Pmn21-HfO2 (polar orthorhombic) as a freestanding (101) slab 6 cation layers thick, indexed on a 3.4 × 5.1 × 3.8 Å cell, 1×2 cell, with 1 × (O²⁻ added on the positive face and O²⁻ taken off on the negative face) per 52 Å² cell
functional: r2SCAN+rVV10
remark: not checked against measurements
polymorph energy of the bulk from which the slab was cut, measured from the monoclinic (P21/c) bulk: 109.9 meV per cation

Sb_Mo defect 4.4 Å below the Mo(110) surface
functional: r2SCAN+rVV10 on rescaled rev-vdW-DF2 geometries
remark: the same calculation in rev-vdW-DF2 missed its lab check on pure metals
substitutional incorporation energy (Sb source: gaseous SbH3 minus 3/2 H2, Mo sink: crystalline Mo): -0.69 eV